Calculated properties

According to PBEsol, a (0001) slab of rhombohedral Ag (metallic silver) [R-3m, rhombohedral] (21.3 Å film) (remark: doubtful) has an E$_{vac}$ − E$_F$ of 4.7 eV. Experiment gives Ag (Fm-3m) a work function of 4.74 eV.

According to PBEsol, orthorhombic MgTaVO$_6$ [Amm2, orthorhombic] has a mean clamped-ion dielectric constant of 3.338 and a mean long-wavelength refractive index of 1.827.

According to PET-MAD-S 1.6 (machine-learned potential), rhombohedral Cs$_2$HF [R-3m, rhombohedral] has a volume of 29 Å^3/atom.

According to MACE-MPA-0 (machine-learned potential), La substituting for Ca in cotunnite-type CaH2 [Pnma] (1 in 8) has an energy of substitution of 0.3 eV.